First-principles data

rhombohedral double perovskite BiBa₂SbO₆ by r2SCAN, at 0 K, by one route → spontaneous electric polarisation (Ps) 0 μC/cm2